Simulation summary

compound, space group, system, method, remark, result
CdHg3ZnTe5, "R3m, No. 160", -, BEEF-vdW, doubtful: it includes the strain energy of another functional's geometry, heat of formation -0.2 eV per atom
BS2, "P21/c, No. 14", "Ga substitutional on B (site 1 of 2), 1 out of 16", LDA, -, calculated largest energy gap near the Fermi level 2.212 eV; calculated energy of the lowest unoccupied state relative to the highest occupied state 2.212 eV
TiGa, I41/amd, "(001) surface, 14.4 Å film", SCAN+rVV10, doubtful: it includes the strain energy of another functional's geometry, surface energy γ 1.7 J/m²
MoNiCu, "P-6m2, No. 187", "neutral vacant Ni site, supercell of 36 atoms", r²SCAN, -, average outward displacement of the defect's nearest neighbors -0.030 Å; maximum atomic displacement in the host lattice 0.109 Å
Fe2Ga3(0001) surface, "P-3m1, No. 164", 14.6-Å-thick slab, HSEsol, -, calculated energy band gap 0.0 eV
TiMo5Al2, "R-3m, No. 166", "neutral vacant Al site, 32 atoms per supercell, pure elements as reference", SOGGA11, doubtful: it includes the strain energy of another functional's geometry, formation enthalpy -0.3 eV
TlIn4I5, "C2/m, No. 12", "Cd substitutional on In (site 2 of 2), 1 out of 12", r2SCAN+rVV10, -, substitutional energy 0.8 eV
PtCuAl3, "P3m1, No. 156", -, PET-OMAD-S (machine-learned potential), -, volume 15 Å³/atom
In2SbBi, I-42d, "neutral In vacancy, 32-atom cell, from the pure elements", mBEEF, doubtful: it includes the strain energy of another functional's geometry, formation enthalpy 2.2 eV
ZrTiS4, "P2/m, No. 10", "sheet, 2-layer-thick film", rev-vdW-DF2, -, cleavage energy E_cl 0.4 J/m²
HgHfTiAg, "Cmm2, No. 35", -, HISS+SOC, -, mean density of states in a window of roughly ±0.4 eV centred on E_F 0.294 states/eV per atom
Ba4Al5, "P63/mmc, No. 194", "Cs substitutional on Ba (10-fold site), 1 out of 16", MACE-MPA-0 (machine-learned potential), -, substitutional energy 0.8 eV
Hf2AgPdCu2, I4/mmm, -, MACE-MPA-0 (machine-learned potential), -, "G_VRH 51.03 GPa; Young's modulus (Voigt–Reuss–Hill average) 135.9 GPa; highest zone-center phonon frequency of the computed cell 160.2 cm-1; E_mix (ref. HfPdCu and HfAgCu, both P4/mmm) -9.626 meV/atom; Voigt-Reuss-Hill Poisson ratio ν_VRH 0.331; longitudinal wave velocity of the polycrystalline aggregate 4.175 km/s"
PtS2, "R-3m, No. 166", "sheet, 3-layer-thick film", r2SCAN+D3(BJ), doubtful, average electron effective mass 0.36 mₑ
RbLiTe, "P4/nmm, No. 129", -, HSE06, -, average electron effective mass 0.25 mₑ
MgIrCoAl, "F-43m, No. 216", "Rh substitutional on Co, 1 out of 8", HSE06, -, mean density of states in a window of roughly ±0.4 eV centred on E_F 0.248 states/eV per atom